NiHf2S4 (P-3m1) by DFT-r2SCAN => D_calc 6.80 g cm⁻³, decomposition energy (negative if stable) 23 meV/atom, cohesive energy (E_coh) 5.69 eV per atom, density of states at the Fermi level 0.02 per eV per atom
ZrMo2O6 (P21/c) by DFT-r2SCAN => D_calc 6.04 g cm⁻³, decomposition energy (negative if stable) 40 meV/atom, cohesive energy (E_coh) 6.39 eV per atom, density of states at the Fermi level 0.14 per eV per atom
Au5Ir3Te6 (Cmcm) by DFT-r2SCAN => D_calc 11.70 g cm⁻³, decomposition energy (negative if stable) 142 meV/atom, cohesive energy (E_coh) 3.80 eV per atom, density of states at the Fermi level 0.42 per eV per atom
BaSr16Bi7Sc7WO48 (P-1) by DFT-HSE06 => D_calc 6.35 g cm⁻³, decomposition energy (negative if stable) 33 meV/atom
CuNb29N50 (Amm2) by DFT-r2SCAN => D_calc 5.57 g cm⁻³, decomposition energy (negative if stable) 82 meV/atom, cohesive energy (E_coh) 6.32 eV per atom, density of states at the Fermi level 0.23 per eV per atom
Rb2Zr9N9 (P4/nmm) by r²SCAN+rVV10 => D_calc 4.82 g cm⁻³, decomposition energy (negative if stable) 118 meV/atom, cohesive energy (E_coh) 6.63 eV per atom, density of states at the Fermi level 0.40 per eV per atom
Na6Li2MnO6 (R-3) by DFT-r2SCAN => D_calc 3.01 g cm⁻³, decomposition energy (negative if stable) 223 meV/atom, cohesive energy (E_coh) 3.51 eV per atom
Sr6ZrO8 (Fm-3m) by DFT-r2SCAN => D_calc 4.74 g cm⁻³, decomposition energy (negative if stable) 19 meV/atom, cohesive energy (E_coh) 5.77 eV per atom
CaCu5Al7 (Imm2) by DFT-r2SCAN => D_calc 4.76 g cm⁻³, decomposition energy (negative if stable) -1 meV/atom, cohesive energy (E_coh) 3.91 eV per atom, density of states at the Fermi level 0.24 per eV per atom
TiZnGa2 (Pmma) by DFT-r2SCAN => D_calc 7.06 g cm⁻³, decomposition energy (negative if stable) -10 meV/atom, cohesive energy (E_coh) 3.37 eV per atom, density of states at the Fermi level 0.26 per eV per atom
patronite VS4 (C2/c) by r²SCAN+rVV10 => D_calc 2.83 g cm⁻³, decomposition energy (negative if stable) -28 meV/atom, cohesive energy (E_coh) 4.11 eV per atom; vs experiment: density = 2.81 g/cm³ (patronite, measured specific gravity)
W3TeF16 (P-1), treated as non-magnetic by r²SCAN+rVV10 => D_calc 5.29 g cm⁻³, cohesive energy (E_coh) 4.75 eV per atom
W3CoB3 (Cmcm) by revTPSS => D_calc 15.08 g cm⁻³, density of states at the Fermi level 0.39 per eV per atom
Nd4TeSe5 (I-4) by r²SCAN+rVV10 => D_calc 6.71 g cm⁻³, decomposition energy (negative if stable) 23 meV/atom
Au (Cmcm) by r²SCAN+D4 => D_calc 18.70 g cm⁻³, density of states at the Fermi level 0.281 per eV per atom; vs experiment: Au (ccp, Fm-3m): density = 19.32 g/cm³ (293 K)
Mn2FeGa3 (P4/mmm) by DFT-r2SCAN => D_calc 7.58 g cm⁻³, decomposition energy (negative if stable) 26 meV/atom, cohesive energy (E_coh) 3.45 eV per atom, density of states at the Fermi level 0.46 per eV per atom
Na2CdTe2 (Ibam) by r²SCAN+rVV10 => D_calc 4.45 g cm⁻³, decomposition energy (negative if stable) 28 meV/atom, cohesive energy (E_coh) 2.57 eV per atom
MnZn5Sn5SiSb3As9 (P1) by r²SCAN+rVV10 => D_calc 5.45 g cm⁻³, decomposition energy (negative if stable) 45 meV/atom, cohesive energy (E_coh) 3.08 eV per atom
BaTi3O7 (C2/m) by DFT-r2SCAN => D_calc 4.90 g cm⁻³, cohesive energy (E_coh) 6.63 eV per atom; vs experiment: BaTi3O7 (phase not stated): density = 4.7 g/cm³ (given as specific gravity)
TlY7N7 (P4/mmm) by DFT-r2SCAN => D_calc 6.39 g cm⁻³, decomposition energy (negative if stable) 84 meV/atom, cohesive energy (E_coh) 6.04 eV per atom, density of states at the Fermi level 0.05 per eV per atom
Fe2RhB2 (Cmmm) by DFT-r2SCAN => D_calc 8.21 g cm⁻³, cohesive energy (E_coh) 5.62 eV per atom, density of states at the Fermi level 0.536 per eV per atom
δ′-SrSiO3 (P21/c) by DFT-r2SCAN => D_calc 3.98 g cm⁻³, decomposition energy (negative if stable) 26 meV/atom, cohesive energy (E_coh) 6.24 eV per atom; vs experiment: SrSiO3 (hexagonal SrSiO3): density = 3.65 g/cm³ (single crystal)
K3Ti2ON3 (Pnma) by DFT-r2SCAN => D_calc 2.63 g cm⁻³, cohesive energy (E_coh) 4.58 eV per atom
Lu2(CN2)3 (P6322) by DFT-r2SCAN => D_calc 4.69 g cm⁻³, decomposition energy (negative if stable) -155 meV/atom, cohesive energy (E_coh) 6.39 eV per atom
Ta3W2Ni4 (I4/mmm) by DFT-r2SCAN => D_calc 14.92 g cm⁻³, decomposition energy (negative if stable) 25 meV/atom, cohesive energy (E_coh) 6.72 eV per atom, density of states at the Fermi level 0.44 per eV per atom
Ac2CdAs2P2 (P21) by DFT-r2SCAN => D_calc 6.82 g cm⁻³, decomposition energy (negative if stable) 67 meV/atom, cohesive energy (E_coh) 3.99 eV per atom
MgZn2Be3S6 (Pc) by DFT-r2SCAN => D_calc 3.00 g cm⁻³, decomposition energy (negative if stable) 39 meV/atom, cohesive energy (E_coh) 3.99 eV per atom
GdHfO2N (Pnma) by DFT-r2SCAN => D_calc 9.68 g cm⁻³, decomposition energy (negative if stable) 48 meV/atom, cohesive energy (E_coh) 7.22 eV per atom
Ca3Cu2Al2O5S2 (I4/mmm) by DFT-r2SCAN => D_calc 4.21 g cm⁻³, decomposition energy (negative if stable) 23 meV/atom, cohesive energy (E_coh) 5.46 eV per atom
Y6TiV5O24 (I-4m2) by r²SCAN+U => D_calc 4.18 g cm⁻³, decomposition energy (negative if stable) 52 meV/atom
NaZrInB (P-3m1) by r²SCAN+rVV10 => D_calc 5.13 g cm⁻³, decomposition energy (negative if stable) 102 meV/atom, cohesive energy (E_coh) 4.48 eV per atom, density of states at the Fermi level 0.44 per eV per atom
CuCr2O7 (P21) by r²SCAN+U+rVV10 => D_calc 3.24 g cm⁻³, decomposition energy (negative if stable) 61 meV/atom